Compound, Case, Method, Remark, Result
surface decomposition of CHCHCHCHCC* to CCHCHCHCC* + H* on the Si termination of tetragonal-phase WSi2(112), -, rev-vdW-DF2, the surface itself rearranges, "C-H bond length in the transition state (breaking bond) 1.72 Å; ν_imag of the transition state (magnitude, slab frozen) 805 cm^-1; Q_ads^TS (Bader, net) -3.75 e; ZPE correction to the forward barrier -0.20 eV"
hydroxylated monoclinic ZrO2(-111) with 4.5 bridging OH/nm², "reaction O-H* + ZrCp(NMe2)3 → O-Zr(C5H5)(NMe2)2* + HNMe2 (first ligand exchange), periodic surface cell, 1.33 nm²", RPBE//r²SCAN+rVV10, not checked against measurements, "reaction energy ΔE, separated reactants → separated products 0.09 eV; reaction energy at the most stable site found, from separated reactants to separated products -0.51 eV; reaction energy excluding product desorption (separated reactants to adsorbed products) 0.63 eV; desorption energy of the gas-phase product -0.54 eV"
all-amorphous Al2O3-on-Si3N4 stack, O atom (bonded to 1 Si at 1.77 Å and 3 Al at 1.94 to 2.21 Å; 1.6 Å into the amorphous Al2O3 from the interface) in a stack, r²SCAN ΔSCF on HSE06 geometries, atoms' shifts narrowly missed their lab check; one small model of the interface, O 1s binding energy shift relative to the average inside the amorphous Al2O3 0.71 eV
c-boron arsenide, "arsenic-site silicon (Si_As), charge -1, atom: Si with 4 B at 2.03 Å, part of the defect", PBEsol ΔSCF on r²SCAN geometries, such values missed their lab check; the frozen core may make Si's shifts 10 to 20% too large, Si 2p binding energy minus that of silicon substituting for boron in charge state +1 -2.50 eV